Calculated properties

crystal, symmetry, system, functional, remark, result
Pt2Ni12Ge7, P-6, -, HSE06, -, density of states within about 0.4 eV of the Fermi level 0.260 states/eV per atom
TiSnPt2Se8, P3m1, "neutral tin on the platinum site (Sn_Pt) (site 1 of 2), supercell size: 36 atoms", optB88-vdW, -, density of states within about 0.4 eV of the Fermi level 0.222 states/eV per atom
Ti2MoC2Si, P63mc, "neutral silicon on the carbon site (Si_C) (next to 3 Mo and 3 Ti), supercell size: 48 atoms", r2SCAN+D3(BJ), -, density of states within about 0.4 eV of the Fermi level 0.305 states/eV per atom
HfIrRhNi, Pmmm, "neutral rhodium on the nickel site (Rh_Ni), supercell size: 32 atoms", r2SCAN, -, density of states within about 0.4 eV of the Fermi level 0.779 states/eV per atom
K2HfTaO6, Fm-3m, -, r2SCAN+SOC, -, density of states within about 0.4 eV of the Fermi level 0.490 states/eV per atom
InCu5Ga2, I4/mmm, -, mBEEF, -, density of states within about 0.4 eV of the Fermi level 0.224 states/eV per atom
Hf5RhSb2, I4/mcm, -, PBEsol, -, density of states within about 0.4 eV of the Fermi level 0.976 states/eV per atom
LaNi2Al3, P6/mmm, -, rev-vdW-DF2, -, density of states within about 0.4 eV of the Fermi level 0.643 states/eV per atom
Mg2Sc2Cu, I4/mmm, "neutral native magnesium interstitial (Mg_i), supercell size: 25 atoms", r2SCAN, "doubtful: the average over energy may be far from the value at the Fermi level itself, and can even change the other way", density of states within about 0.4 eV of the Fermi level 0.731 states/eV per atom
Zr5Te6, P-3m1, -, PBEsol, -, density of states within about 0.4 eV of the Fermi level 0.592 states/eV per atom
Ca3Pt4Si2, C2/m, -, HSE12s, -, density of states within about 0.4 eV of the Fermi level 0.387 states/eV per atom
D019 Ti3Sn, P63/mmc, "indium incorporated on the tin sublattice (In_Sn), 1 in every 6 substituted", WC, -, density of states within about 0.4 eV of the Fermi level 1.250 states/eV per atom
Pu3Si2, P4/mbm, -, r2SCAN, -, density of states within about 0.4 eV of the Fermi level 1.647 states/eV per atom; spin polarisation near the Fermi level 72.72 %; largest spin moment on one atom 5.445 μB
K2HfNbO6, Fm-3m, "cesium incorporated on the potassium sublattice (Cs_K), 1 in every 8 substituted", HSE06, -, density of states within about 0.4 eV of the Fermi level 0.424 states/eV per atom
IrZnGa4, I4/mcm, "neutral zinc on the gallium site (Zn_Ga), supercell size: 24 atoms", TM, -, density of states within about 0.4 eV of the Fermi level 0.420 states/eV per atom
PtAu2Zn, P4mm, "aluminum incorporated on the zinc sublattice (Al_Zn), doped with 25% aluminum", HSE06, -, density of states within about 0.4 eV of the Fermi level 0.233 states/eV per atom
Ti5In3, Cmmm, "neutral native indium interstitial (In_i), supercell size: 32 atoms", HSE12s, -, density of states within about 0.4 eV of the Fermi level 0.752 states/eV per atom
Zr3RhNiAuZn3, P3, "neutral Au-on-Zn antisite, 27-atom cell", HSE06, -, density of states within about 0.4 eV of the Fermi level 0.534 states/eV per atom
PtSbS, P213, -, PBEsol, -, density of states within about 0.4 eV of the Fermi level 0.420 states/eV per atom
Ca2CuO3 (dicalcium cuprate), Immm, -, r2SCAN+D3(BJ), -, density of states within about 0.4 eV of the Fermi level 0.122 states/eV per atom
Hf2TaPt9, P4/mmm, -, vdW-DF, -, density of states within about 0.4 eV of the Fermi level 0.651 states/eV per atom
Ti4Pd5Zn, P4/mmm, -, PBEsol, -, density of states within about 0.4 eV of the Fermi level 0.982 states/eV per atom
L12 TiPt3, Pm-3m, -, PBEsol, -, density of states within about 0.4 eV of the Fermi level 0.735 states/eV per atom
Ca6NiAs2, P-62m, "neutral Ni-on-As antisite, 27-atom cell", LDA, -, density of states within about 0.4 eV of the Fermi level 0.550 states/eV per atom